According to binary-encounter-Bethe (BEB) theory on Hartree-Fock orbitals with an ωB97M-V threshold, gaseous FeBr2(CO)2 (name: dibromodicarbonyliron) (remark: not checked against measurements; its ionization threshold is unsure) has a total electron ionization cross section at 10 eV of 0.0188 Å² and a total electron ionization cross section at 12 eV of 0.749 Å².

According to binary-encounter-Bethe (BEB) theory on G0W0 levels//ωB97X-D3(BJ), gaseous WPhCl5 (name: pentachloro(phenyl)tungsten) (remark: not checked against measurements) has a total electron ionization cross section at 10 eV of 0.205 Å², a total electron ionization cross section at 12 eV of 1.51 Å², a total electron ionization cross section at 15 eV of 6.03 Å², a total electron ionization cross section at 20 eV of 14.7 Å², a total electron ionization cross section at 30 eV of 26.3 Å² and a total electron ionization cross section at 50 eV of 35.1 Å².

According to binary-encounter-Bethe (BEB) theory on G0W0 levels//ωB97X-D3(BJ), gaseous CBr2 (name: dibromomethylene) (remark: not checked against measurements) has a total electron ionization cross section at 10 eV of 0.0507 Å², a total electron ionization cross section at 12 eV of 0.576 Å², a total electron ionization cross section at 15 eV of 2.10 Å², a total electron ionization cross section at 20 eV of 4.68 Å², a total electron ionization cross section at 30 eV of 7.89 Å² and a total electron ionization cross section at 50 eV of 10.1 Å².

According to binary-encounter-Bethe (BEB) theory on G0W0 levels//ωB97X-D3(BJ), gaseous TiPh(OMe)3 (name: trimethoxo(phenyl)titanium) (remark: not checked against measurements) has a total electron ionization cross section at 10 eV of 0.576 Å², a total electron ionization cross section at 12 eV of 2.13 Å², a total electron ionization cross section at 15 eV of 5.55 Å², a total electron ionization cross section at 20 eV of 12.6 Å², a total electron ionization cross section at 30 eV of 22.8 Å² and a total electron ionization cross section at 50 eV of 31.3 Å².

At the binary-encounter-Bethe (BEB) theory on Hartree-Fock orbitals with an ωB97M-V threshold level, gaseous LaCl3(PMe3) (name: trichloro(trimethylphosphine)lanthanum) (remark: not checked against measurements) shows a total electron ionization cross section at 10 eV of 0.0588 Å², a total electron ionization cross section at 12 eV of 0.614 Å², a total electron ionization cross section at 15 eV of 4.00 Å², a total electron ionization cross section at 20 eV of 10.1 Å², a total electron ionization cross section at 30 eV of 18.3 Å² and a total electron ionization cross section at 50 eV of 25.0 Å².

According to binary-encounter-Bethe (BEB) theory on Hartree-Fock orbitals with an ωB97M-V threshold, gaseous Pt(CO)3(NH3) (name: amminetricarbonylplatinum) (remark: not checked against measurements) has a total electron ionization cross section at 10 eV of 0.377 Å², a total electron ionization cross section at 12 eV of 1.15 Å² and a total electron ionization cross section at 15 eV of 2.53 Å².

According to binary-encounter-Bethe (BEB) theory on G0W0 levels//ωB97X-D3(BJ), gaseous ReOCl3 (name: trichlorooxorhenium) (remark: not checked against measurements) has a total electron ionization cross section at 10 eV of 0.0913 Å², a total electron ionization cross section at 12 eV of 0.355 Å², a total electron ionization cross section at 15 eV of 1.96 Å², a total electron ionization cross section at 20 eV of 5.90 Å², a total electron ionization cross section at 30 eV of 11.1 Å² and a total electron ionization cross section at 50 eV of 15.3 Å².

At the binary-encounter-Bethe (BEB) theory on G0W0 levels//ωB97X-D3(BJ) level, gaseous SnH2(CF3) (name: dihydrido(trifluoromethyl)tin) (remark: not checked against measurements) shows a total electron ionization cross section at 10 eV of 0.102 Å², a total electron ionization cross section at 12 eV of 0.368 Å², a total electron ionization cross section at 15 eV of 1.17 Å², a total electron ionization cross section at 20 eV of 2.92 Å², a total electron ionization cross section at 30 eV of 5.94 Å² and a total electron ionization cross section at 50 eV of 8.59 Å².